DFT results

an O vacancy with 2 N in place of 2 O beside it near the interface of Al2O3 on GaN(0001) (0.8 Å inside the a-Al2O3 layer, measured from interface 1 with the Ga-face (0001) of GaN) was studied in TASK (remark: one site in one model; one charge is only metastable; the defect moves or rebonds away from this site; includes a wider rearrangement of the stack; its depth differs with its charge; the same calculation in HSE06 missed its lab check), where its energy of the 0/-1 transition level relative to the valence-band edge of GaN equals 5.39 eV and its energy of the 0/-2 transition level relative to the valence-band edge of GaN equals 3.68 eV.